crystal & functional & Hirshfeld charge on Pt in the product [e] \\
\hline
gas-phase reaction of PtCl₂(CO)₂ with HCl giving the oxidative-addition product PtHCl₃(CO)₂ & ωB97X-D3(BJ) & 0.45 \\
the gas-phase oxidative addition PtCl2(CO)2 + NH3 → PtH(NH2)Cl2(CO)2 & ωB97X-D3(BJ) & 0.46 \\
gas-phase reaction of Pt(CH₂CHCH₂)₂ with NH₃ giving the oxidative-addition product PtH(CH₂CHCH₂)₂(NH₂) & ωB97X-D3(BJ) & 0.47 \\
gas-phase reaction of PtCl₂(CO)₂ with HI giving the oxidative-addition product PtHCl₂I(CO)₂ & ωB97X-D3(BJ) & 0.39 \\